Simulation summary

Crystal & Symmetry & Method & Near-Fermi-level density of states (DOS, window half-width ≈ 0.2 eV) [states/eV per atom] & DOS spin polarization near EF [%] & G_VRH [GPa] & Polycrystalline Young's modulus (Hill) [GPa] & Elastic stiffness constant C11 [GPa] & Elastic stiffness constant C12 [GPa] \\
\hline
Br₅ClCs₂Rh & #107 & PBEsol & 0.997 & -57.22 & 5.33 & 13.95 & 21.55 & 4.19 \\